{"compound": "trigonal Ba₃AsPS₈", "space_group": "P3m1, trigonal", "method": "LDA", "median photon energy of the optical transitions [eV]": 5.719}
{"compound": "Al₂MgO₄ spinel", "method": "LDA", "calculated width of the largest electronic gap close to EF [eV]": 5.330, "calculated highest occupied to lowest unoccupied eigenvalue gap [eV]": 5.330}
{"compound": "cubic WK₃S₄", "space_group": "I4̄3m, cubic", "system": "S_W⁰, 32-atom supercell, referenced to the pure elements", "method": "r2SCAN-L", "remark": "doubtful: it includes the strain energy of another functional's geometry", "formation energy E_f [eV]": 2.88}
{"compound": "orthorhombic Ga₂CuAsSe₂", "space_group": "Cmc2₁, orthorhombic", "system": "(010) slab, 3.4 Å slab", "method": "r2SCAN", "surface energy per unit area [J m⁻²]": 0.31}
{"compound": "orthorhombic NaCNS", "space_group": "Pnma, orthorhombic", "system": "(010) slab, 10.0 Å slab", "method": "LDA", "remark": "doubtful: it includes the strain energy of another functional's geometry", "surface energy per unit area [J m⁻²]": 0.26}
{"compound": "VMoSb4", "space_group": "Cm", "method": "optB88-vdW", "density of electronic states g(E) within roughly 0.4 eV on either side of the Fermi level [states/eV per atom]": 0.540}
{"compound": "tetragonal WV₂Si₂", "space_group": "P4/mbm, tetragonal", "system": "(100) slab, 9.7 Å slab", "method": "HSE06", "work function [eV]": 4.73}
{"compound": "α2-AlTi₃", "system": "Cu_Al, substituted fraction x = 1/12", "method": "AM05", "remark": "doubtful: the moment doesn't fit the electron count, so bands are partly filled on this k-mesh", "calculated highest occupied to lowest unoccupied eigenvalue gap [eV]": 0.000}
{"compound": "trigonal PtPdGe", "space_group": "P3m1, trigonal", "system": "(112̄0) slab, 6.1 Å slab", "method": "PBEsol", "work function [eV]": 4.87}
{"compound": "tetragonal BiZr₂O₂", "space_group": "I4/mmm, tetragonal", "method": "PBEsol", "atomic volume [Å³ per atom]": 15.9}
{"compound": "tetragonal WTaB", "space_group": "P4/mbm, tetragonal", "method": "HSE06", "remark": "doubtful: it includes the strain energy of another functional's geometry", "enthalpy of formation [eV/atom]": -0.51}
{"compound": "half-Heusler NiMgSb", "system": "Cd_Mg, 6.25% Cd doping", "method": "HSE06", "density of electronic states g(E) within roughly 0.4 eV on either side of the Fermi level [states/eV per atom]": 0.378}